Ca2MgAu2 intermetallic [P4/mbm, No. 127] by r²SCAN => EFG tensor eigenvalue Vzz for Au 12.7 ×10²¹ V/m², gold electric field gradient (EFG) asymmetry parameter 0.41, Au quadrupolar coupling magnitude 168 MHz, highest-frequency Au NQR line 86.2 MHz
La3Pt2Sn4 [C2/m] by r²SCAN => EFG tensor eigenvalue Vzz for Pt 27.9 ×10²¹ V/m², platinum electric field gradient (EFG) asymmetry parameter 0.30
Fe4Pd3Pt intermetallic [Pmma, No. 51] by r²SCAN => EFG tensor eigenvalue Vzz for Pt 2.88 ×10²¹ V/m², platinum electric field gradient (EFG) asymmetry parameter 0.55
BC4HgKN4 [P21/c, No. 14] by r²SCAN => Hg quadrupolar coupling magnitude 891 MHz, highest-frequency Hg NQR line 446 MHz, EFG tensor eigenvalue Vzz for B -0.25 ×10²¹ V/m², boron electric field gradient (EFG) asymmetry parameter 0.24, B quadrupolar coupling magnitude 0.247 MHz, highest-frequency B NQR line 0.125 MHz